First-principles data

- tetragonal SnPt6Co (P4/mmm), neutral Pt-site vacancy (next to 2 Co, 8 Pt and 2 Sn), 32-site supercell, all Δμ = 0 relative to the elemental phases: r2SCAN+rVV10 (remark: doubtful: it includes the strain energy of another functional's geometry) formation enthalpy 1.2 eV
- (100) tetragonal Pd4Nb surface (I4/m), d_slab = 9.4 Å: HSE06 hybrid DFT mean density of states in a window of roughly ±0.2 eV centred on EF 0.467 states/eV per atom
- tetragonal InAgGeS4 (I-4), Pb-on-In substitution, site fraction 1/5: r2SCAN+rVV10 total magnetic moment per cell 1 μ_B, max. atomic spin moment ms 0.140 μ_B
- triclinic WBaN3 (P1), neutral N-site vacancy (site 4 of 6), 30 atoms per supercell: r2SCAN meta-GGA mean radial displacement of the defect's first coordination shell (positive outward) 0.161 Å, displacement d_max of the most displaced host atom 0.318 Å
- MgMn2O8, W substituting for Mn in a sheet, 1 in 6: HISS (remark: doubtful: differences from other cells or methods may come from unequal k-meshes, smearings or other settings) calculated largest gap near EF 1.915 eV, calculated E_LUMO − E_HOMO 1.915 eV, max. atomic spin moment ms 0.710 μ_B
- Ga2S2Te (I41md), Bi substituting for Te, 1 in 8: DFT-LDA (remark: doubtful) calculated largest gap near EF 0.936 eV
- CaSe2O5 (C2/c): HISS calculated band-gap energy 5.7 eV
- Y2Ni3IrGe4 (P-4m2): HSE06 hybrid DFT mean density of states in a window of roughly ±0.4 eV centred on EF 0.340 states/eV per atom